{"compound": "TiS2", "space_group": "I41/amd", "system": "P substituting for S, 1 in 32", "method": "r2SCAN-L", "remark": "doubtful: it includes the strain energy of another functional's geometry", "substitution energy E_sub [eV]": 2.3}
{"compound": "Cr3TlSe5", "space_group": "P-1, triclinic", "system": "Mn incorporated on the Cr sublattice (site 3 of 4), 1 out of 12", "method": "DFT (LDA)", "remark": "doubtful: it includes the strain energy of another functional's geometry", "substitution energy E_sub [eV]": 0.1}
{"compound": "SnIr", "space_group": "P-3m1, trigonal", "system": "Ta incorporated on the Sn sublattice, 1 out of 18", "method": "MS-B86bl", "remark": "doubtful: it includes the strain energy of another functional's geometry", "substitution energy E_sub [eV]": 0.0}
{"compound": "WHfSi", "space_group": "Pnma, orthorhombic", "system": "Co incorporated on the Si sublattice, 1 out of 8", "method": "DFT (LDA)", "remark": "doubtful: it includes the strain energy of another functional's geometry", "substitution energy E_sub [eV]": 1.8}